Simulation summary

alpha-quartz SiO2 (space group P3221), N on O's site next to interstitial Cu, charge -1, spin 1/2, about C1 symmetry, nucleus: O with 2 Si at 1.61 to 1.62 Å, 3.11 Å from the atom with the most spin by r²SCAN on HSE06 geometries (remark: this charge is never the stable one) -> quadrupolar coupling constant χ of oxygen-17 -5.43 MHz, ∫(ρ↑ − ρ↓) dV over the atom's Voronoi cell 0.011 electrons
monoclinic HfO2 (space group P21/c), interstitial F next to interstitial H, charge +1, spin 1/2, about C1 symmetry, nucleus: O with 3 Hf at 2.07 to 2.16 Å and 1 O at 2.23 Å, 2.23 Å from the atom with the most spin by r²SCAN on HSE06 geometries -> quadrupolar coupling constant χ of oxygen-17 -3.22 MHz, ∫(ρ↑ − ρ↓) dV over the atom's Voronoi cell 0.222 electrons